r²SCAN+U run on NaNi(SO4)F·2H2O (P21/m) finished: vibrational free energy (50 K) = 147 meV/atom, vibrational free energy (100 K) = 146 meV/atom, vibrational free energy (200 K) = 138 meV/atom, vibrational free energy (298 K) = 125 meV/atom, vibrational free energy (600 K) = 55 meV/atom, vibrational free energy (1000 K) = -83 meV/atom
r²SCAN + SOC run on PtAg2F6 (R-3), holes (remark: The holes are so heavy that they may hop rather than move in bands, which the calculation assumes) finished: Seebeck coefficient at 900 K (doping 1e+18 per cm³) = 938 μV/K, Seebeck coefficient at 900 K (doping 1e+19 per cm³) = 740 μV/K, Seebeck coefficient at 900 K (doping 1e+20 per cm³) = 541 μV/K, Seebeck coefficient at 900 K (doping 1e+21 per cm³) = 343 μV/K
r²SCAN+rVV10 run on tetragonal thallium monosulfide (I4/mcm) finished: energy above hull = 0.0 meV/atom, cohesive energy = 3.04 eV/atom, density = 7.61 g/cm³, formation energy with spin-orbit coupling = -0.283 eV/atom; vs experimental value: density 7.61 g/cm³ (tetragonal), formation enthalpy -52.72 kJ/mol (298 K)
r²SCAN+rVV10 run on La3Pt3Bi4 (I-43d) finished: vibrational free energy (50 K) = 14 meV/atom, vibrational free energy (100 K) = 5 meV/atom, vibrational free energy (200 K) = -29 meV/atom, vibrational free energy (298 K) = -75 meV/atom, vibrational free energy (600 K) = -261 meV/atom, vibrational free energy (1000 K) = -567 meV/atom
r²SCAN+rVV10 run on RhSeF (P3m1), at 300 K finished: frequency below which heat is carried in 100 nm grains (50%) = 90 cm-1, frequency below which heat is carried in 100 nm grains (90%) = 141 cm-1
r2SCAN meta-GGA run on NdMnSbO (P4/nmm), at 600 K finished: frequency below which heat is carried in 100 nm grains (50%) = 70 cm-1, frequency below which heat is carried in 100 nm grains (90%) = 348 cm-1
r²SCAN+rVV10 run on NH4In(C2O4)2·2H2O (P6222) finished: isochoric specific heat at 298 K = 0.884 J/(g K)
r2SCAN meta-GGA run on Ni2YP2 (I4/mmm) finished: nearest neighbours (Ni–P) = 2.26 Å, nearest neighbours (Y–P) = 2.97 Å
HSE06 + SOC run on Ga2Cu2Te3Se (C2), electrons finished: Seebeck coefficient at 900 K (doping 1e+18 per cm³) = -511 μV/K, Seebeck coefficient at 900 K (doping 1e+19 per cm³) = -326 μV/K, Seebeck coefficient at 900 K (doping 1e+20 per cm³) = -182 μV/K, Seebeck coefficient at 900 K (doping 1e+21 per cm³) = -89 μV/K
r²SCAN + SOC run on HgAg2GeTeS3 (Cm), electrons (remark: The undoped crystal's own electrons and holes change the coefficient by 10 μV/K or more up to 10¹⁸ per cm³ at 600 K and up to 10¹⁹ at 900 K, and the second set's often at heavier doping and lower temperature too. Those values hang on the gap, and on giving electrons and holes the same relaxation time. r2SCAN usually makes a gap too narrow. HSE06 gives these bands a gap of 0.80 eV) finished: highest power factor over relaxation time (300 K) = 1.3 ×10¹⁰ W/(m K² s), highest power factor over relaxation time (600 K) = 5.9 ×10¹⁰ W/(m K² s), highest power factor over relaxation time (900 K) = 15 ×10¹⁰ W/(m K² s)
r²SCAN and PBEsol+U run on NiScON (P4/mmm) finished: highest polar longitudinal frequency = 644 cm-1
r²SCAN+rVV10 run on Bi2Sn2Te5 (P-3m1) finished: formation energy = -0.28 eV/atom